First-principles data

Task: estimate the PBE0-D3(BJ)/SMD//B3LYP-D4 result for the aqueous cleavage of the Zn-O bond of Zn(OH)(H2O)2-OSn(OH)3 (a cluster model of an oxide of In, Ga, Zn or Sn, such as IGZO or ITO) by HF with H3O⁺ (3 further explicit waters, etchant at 1 mol/L, its parts already together, a path on which the metal first binds the new group) (remark: this method missed its lab check; no saddle was found, so a constrained structure stands in for it; includes the metal's uptake of water; the metal may hold too few waters; forms with a further bridge, which can be much lower, were left out).
Answer: Gibbs free energy of TS3 (Zn-O bond cleavage) relative to the separated reactants at 25 °C -107.7 kJ mol⁻¹

Task: estimate the PBE0-D3(BJ)/SMD//B3LYP-D4 result for the aqueous reaction GeH₃-OH + HF (Ge-O bond cleavage) (1 M etchant, 3 more waters treated explicitly, associative channel) (remark: this method missed its lab check; no saddle was found, so a constrained structure stands in for it).
Answer: Gibbs free energy of TS3 (Ge-O bond cleavage) relative to the separated reactants at 25 °C 16.9 kJ mol⁻¹

Q: What does ωB97M-V/SMD//B3LYP-D4 give for the Si-C hydrolysis step in acidic wet etching of low-k OSG (modeled by the SiF₃-CH₃ cluster) with aqueous H₃O⁺ (1 M etchant, 3 more waters treated explicitly, associative channel) (remark: this method missed its lab check; in ωB97M-V/SMD it lies below a neighboring minimum, so is no barrier from that side; probably too high, as the hydronium must stay beside the bond)?
A: The Gibbs free energy of TS3 (Si-O bond cleavage) relative to the separated reactants at 25 °C is 93.6 kJ mol⁻¹.

Task: estimate the PBE0-D3(BJ)/SMD//B3LYP-D4 result for the aqueous Ga–P oxidation reaction between Cl₂ and the Ga(OH)₂(H₂O)–PH₂ molecular cluster model of GaP (explicit solvation by 3 extra waters, 1 molar etchant, oxidation in more than one elementary step) (remark: this method missed its lab check; in ωB97M-V/SMD it lies below a neighboring minimum, so is no barrier from that side; the vibrations don't confirm a saddle; includes the metal's uptake of water; the metal may hold too few waters).
Answer: Gibbs energy of the third transition state relative to the separated reactants (Ga-Cl forms and P-Cl breaks, 25 °C) -233.0 kJ/mol

Task: estimate the r2SCAN-D4/SMD//B3LYP-D4 result for the aqueous cleavage of the Ga-O bond of Ga(OH)2(H2O)-OIn(OH)2(H2O) (a cluster model of an oxide of In, Ga, Zn or Sn, such as IGZO or ITO) by HF with H3O⁺ (with 3 extra waters treated explicitly, 1 mol L⁻¹ preassembled etchant, metal first coordinates the incoming group) (remark: this method missed its lab check; in ωB97M-V/SMD it lies below a neighboring minimum, so is no barrier from that side; includes the metal's uptake of water; the metal may hold too few waters; forms with a further bridge, which can be much lower, were left out).
Answer: free energy of the third transition state (Ga-O bond breaking with hydrogen transfer) with respect to the isolated reactants at 25 °C -75.3 kJ mol⁻¹

Task: estimate the ωB97M-V/SMD//B3LYP-D4 result for the Si–O bond-breaking reaction in the etching of SiO₂ by aqueous HF₂⁻ with NH₄⁺, modeled by the SiF₃-OSi(OH)₃ cluster (3 more waters included explicitly, 1 mol dm⁻³ etchant with its components already associated, proceeds associatively) (remark: this method missed its lab check; in ωB97M-V/SMD it lies below a neighboring minimum, so is no barrier from that side).
Answer: ΔG(TS3, H transfer) vs. separated reactants at 25 °C -34.5 kJ mol⁻¹

Q: What does LC-ωPBE-D3(BJ)/SMD//B3LYP-D4 give for the aqueous reaction of H₂SO₄ with Si(NHSiH₃)₂(OH)–NHSiH₃ (a molecular model of silicon nitride) to cleave the Si–N linkage (3 more waters included explicitly, 1 mol dm⁻³ etchant with its components already associated, proceeds associatively) (remark: this method missed its lab check)?
A: The Gibbs free energy of TS3 (Si-N bond cleavage) relative to the separated reactants at 25 °C is 9.4 kJ mol⁻¹ and the Gibbs free energy of the product complex relative to the separated reactants at 25 °C is -41.1 kJ mol⁻¹.

Q: What does LC-ωPBE-D3(BJ)/SMD//B3LYP-D4 give for the aqueous cleavage of the Sn-O bond of Sn(OH)3-OSn(OH)2CH3 (a cluster model of a tin-oxo resist) by H2O2 (keeping its O-O bond) (with 3 extra explicit water molecules and 1 M etchant, route where the new group first attaches to the metal) (remark: this method missed its lab check; in ωB97M-V/SMD it lies below a neighboring minimum, so is no barrier from that side; includes the metal's uptake of water; the metal may hold too few waters; forms with a further bridge, which can be much lower, were left out)?
A: The Gibbs free energy of TS3 (Sn-O bond cleavage) relative to the separated reactants at 25 °C is 3.4 kJ mol⁻¹.